{"formula": "Cd3TeS2", "sg": "Fdd2", "case": "(100) surface, ending in Cd over CdTeS2, from the bulk band edges", "xc": "r2SCAN+rVV10", "ionization energy [eV]": 5.88}
{"formula": "LiRhIn2(100) surface", "sg": "Fm-3m, no. 225", "case": "half a plane of In termination above LiRh", "xc": "r2SCAN", "surface energy [J/m2]": 1.21}
{"formula": "alpha-Al2O3", "sg": "R-3c", "case": "Y on Al's site next to a vacancy of O", "xc": "HSE06", "binding energy (positive if they attract) (Fermi level at mid-gap) [eV]": 1.07, "binding energy (positive if they attract) (Fermi level at the conduction band's bottom) [eV]": 1.83, "binding energy (positive if they attract) (between neutral defects) [eV]": 0.83}
{"formula": "skutterudite CeRu4P12(211) surface", "case": "P termination above CeRu2", "xc": "r2SCAN", "work function [eV]": 4.05}